Simulation summary

Task: estimate the r²SCAN+rVV10 result for the (110) surface of Sr2ZnPBi in Cmc21 (8.5 Å film).
Answer: EA 2.02 eV

Task: estimate the r2SCAN result for the (001) face of Pb$_2$RuBiO$_6$ in P2$_1$/c (12.5 Å film) (remark: not the ground state).
Answer: EA 4.22 eV

Q: What does PBEsol give for a (010)-cut slab of Ag$_2$PdF$_4$ (about 9 Å thick (on the ordered crystal's own axes))?
A: The EA is 4.79 eV.

Task: estimate the TM result for the (11-20) face of CsPbTlCl$_6$ in P312 (14.4 Å film).
Answer: EA 4.74 eV